Computed values

In4GeS3 (Pmmn), (100) surface, 13.9 Å film; HISS; calculated band gap 0.00 eV
NiFe2Mn (P4mm), (110) slab, film thickness 3.4 Å; HSE06 hybrid DFT; net moment 2.81 μB/atom
PtHf2Ge2 (C2/m), (010) slab, film thickness 8.1 Å; HSE06 hybrid DFT; density of states within about 0.2 eV of the Fermi level 0.491 states/eV per atom
ZnSc2O4 (Fd-3m), gallium atom occupying a zinc lattice site, 1/4 substitution; r2SCAN meta-GGA; lattice constant a 8.717 Å; mean distance from the doped site to its 4 nearest neighbours 1.920 Å; change in volume per atom -0.323 %